Computed values

According to DFT (LDA), cubic Li1 Pb1 Rh1 Zr1 (space group F-43m, cubic) has an electron band mass of 2.91 m0.